Simulation summary

We ran r2SCAN+rVV10 on AlNbMoO7 in C2/m and found that its net moment is 0.0 μB/atom.
We ran r2SCAN+U+rVV10 on CaCu3O4 in P4/mmm and found that its net moment is 0.0 μB/atom.